Computed values

Crystal & Symmetry & System & Method & Result \\
\hline
tetragonal cadmium diphosphide & - & point defect Cr_P & the study of a defect (r²SCAN, along one configuration coordinate) & width of the defect's emission band at half its height, at 300 K 0.32 eV; defect's Huang-Rhys factor 13.9 \\
triclinic CrAl6Lu17O36 & No. 1 & - & r2SCAN & density 8.54 g/cm³; energy above competing phases 51 meV/atom; cohesive energy 6.98 eV/atom \\
monoclinic NiHg7Cs8H8F48 & No. 8 & (001) surface plane, treated as non-magnetic & r2SCAN & surface energy 0.19 J/m² \\
orthorhombic CoNbGe & No. 62 & - & PBEsol & formation energy -0.55 eV per atom \\
rhombohedral InAsO3 & No. 160 & - & r2SCAN & electronic permittivity by r2SCAN 3.54 \\
CdAl2Se4 & Fd-3m & face: (1 0 0) & a search for surface states (r²SCAN+rVV10) & calculated part of the gap that surface states fill 1.33 eV; calculated reach of filled surface states into the gap 0.46 eV; calculated reach of empty surface states into the gap 0.88 eV \\
triclinic MoGa15Cu16Se24S8 & No. 1 & - & r2SCAN & calculated band gap 0.32 eV \\
monoclinic Al2Ag2Se3S & No. 5 & point defect Ni_Al & r²SCAN, against HSE06's band edges & defect's acceptor level, above the valence-band top 1.07 eV; defect's deepest level, from the nearer band edge 1.07 eV \\